DFT results

At the PBEsol level, Zr_Au at the 60° 1/2⟨110⟩ dislocation in cubic gold (space group Fm-3m, #225) (b = 1/2⟨110⟩, ξ ∥ ⟨110⟩, (111) glide plane, defect repeated periodically every 8.7 Å along the line) shows a d_NN(Zr) at the dislocation core of 2.81 angstrom, a Löwdin charge on Zr at the dislocation core of -0.04 e, a core-centre distance of the minimum-energy site of 3.9 angstrom and an excess Voronoi volume of the lowest-energy site, evaluated in the undecorated dislocation core of 4.7 %.

According to r2SCAN, interstitial Zr at the perfect screw dislocation in Si (space group Fd-3m) (Burgers vector 1/2⟨110⟩, line along ⟨110⟩, core structure: glide set, reconstructed with a double period, one defect per 15.4 Å of line) has a shortest interatomic distance to Zr at the core in charge state 0 of 2.61 angstrom, a Löwdin Q(Zr), core site, charge state 0 of 0.48 e, a separation between the most favourable binding site and the centre of the dislocation core in charge state 0 of 1.8 angstrom and a Voronoi excess volume, before segregation, of its most favourable core site at charge 0 of 2.9 %.